| Compound | Space group | Method | Average Bader charge of Hf [e] | Average Bader charge of In [e] |
|---|---|---|---|---|
| HfIn$_2$ | Cmcm | r²SCAN | 1.03 | -0.51 |